| compound | case | functional | remark | result |
|---|---|---|---|---|
| gas-phase ligand exchange Ni(tmeda)Cl2 + AlI3 → Ni(tmeda)ClI + AlClI2 | tmeda: tetramethylethylenediamine | ωB97X-D3(BJ) | - | Ni-Cl distance (reacting bond in the first reactant) 2.21 Å; Ni-Cl Mayer bond order (reacting bond in the first reactant) 0.83; Hirshfeld charge on the Ni in the first reactant 0.28 e; Al-I distance (reacting bond in the second reactant) 2.43 Å; Al-I Mayer bond order (reacting bond in the second reactant) 1.29; Hirshfeld charge on the Al in the second reactant 0.35 e |
| reactant complex of the gas-phase insertion Ni(tmeda)Cl2 + SiF2 → Ni(SiClF2)(tmeda)Cl | triplet; tmeda: tetramethylethylenediamine | ωB97X-D3(BJ) | - | Ni-Cl distance (bond that the reaction breaks) 2.25 Å; Ni-Cl Mayer bond order (bond that the reaction breaks) 0.72; Ni-Si distance (bond that the reaction forms) 2.29 Å; Ni-Si Mayer bond order (bond that the reaction forms) 0.86; Si-Cl distance (bond that the reaction forms) 3.55 Å; Si-Cl Mayer bond order (bond that the reaction forms) 0.02 |
| the gas-phase insertion NiCl2 + SiF2 → Ni(SiClF2)Cl | - | ωB97X-D3(BJ) | the bond is only partly broken in the product | Ni-Cl distance (broken bond, in the product) 2.25 Å; Ni-Cl Mayer bond order (broken bond, in the product) 0.48; Ni-Si distance (new bond in the product) 2.05 Å; Ni-Si Mayer bond order (new bond in the product) 1.08; Si-Cl distance (new bond in the product) 2.15 Å; Si-Cl Mayer bond order (new bond in the product) 0.87 |